First-principles data

Formula  Symmetry  Case  Functional  Remark  Result
zinc tetrafluoroberyllate  Cmcm  -  DFT (r2SCAN)  -  E_f -3.01 eV per atom
Pt2Ga2Al  P-3m1  compare: mixture  BEEF-vdW against the same mixture  -  BEEF-vdW energy relative to the mixture of competing phases 47 meV per atom
NaCu2O4(112) surface  I41/a  -  r²SCAN+U+rVV10  -  surface energy γ 0.64 J/m^2
K2SbH  I4mm  -  r²SCAN+rVV10  -  atomic volume 35.9 Å³ per atom
MgZn2BeTe4  Pmn21  -  r²SCAN+rVV10  -  volumetric mass density 5.02 g/cm^3; energy above the convex hull of competing phases 21 meV per atom; E_coh per atom 2.99 eV per atom
ZnHfN2(11-20) surface  P3m1  -  DFT (r2SCAN)  on (11−20), C next to Hf, H to Hf and N  activation barrier Ea for dissociative adsorption of CH4(g) calculated with the r2SCAN functional 0.59 eV; r2SCAN CH4* dissociation barrier 0.78 eV; CH4 dissociation TS energy (r2SCAN) 0.59 eV
SrBe3O4  P-62c  ion: Cu, by: interstitial, directions: 1  HSE06 (on a learned potential's structures, which DFT didn't relax again where its forces were small, with any size correction from that potential's own relaxations, and in HSEsol's lattice)  -  copper interstitial migration energy along the most favorable pathway (HSE06) 1.45 eV
GdGe26Si26N  R3m  -  DFT (r2SCAN)  the magnetic order is undecided  largest local moment 6.93 Bohr magnetons; magnetisation μ0M 0.07 T; modulus of the electron spin polarization P(EF) 52 %; lowest energy among non-FM spin configurations, referenced to FM -1 meV per magnetic atom
Hf3Au4Sn4  Cm  (100) surface  DFT (r2SCAN)  may be polar  surface energy γ 1.28 J/m^2
TlAgZn2Se4(111) surface  I-42m  -  DFT (r2SCAN)  may be polar  surface energy γ 0.41 J/m^2
ZrW4Zn  P4/nmm  -  DFT (r2SCAN)  -  E_f -0.01 eV per atom
Mo3Be2  P4/mbm  slab: large  RPBE  +2.37 eV and +2.35 eV on other faces  RPBE adsorption energy of C relative to that of O 2.73 eV
Ce3Y5O13(40-41) surface  R-3  -  PET-MAD  -  MLIP molecular adsorption energy of CH4 (MLIP-relaxed structures) -0.32 eV
SrNdGaO4  Aem2  -  DFT (r2SCAN)  4f levels left out  computed bandgap 4.16 eV
KLiAgSbS4  P31  -  r²SCAN+rVV10  -  volumetric mass density 3.36 g/cm^3; energy above the convex hull of competing phases 9 meV per atom; E_coh per atom 3.35 eV per atom
hafnium monosulfide  Fm-3m  -  DFT (r2SCAN)  -  bulk modulus 156 GPa